We ran HSE06@PBE on a neutral Te vacancy in a sheet of WSeTe (36-atom cell) (remark: doubtful) and found that its electron affinity is 3.88 eV.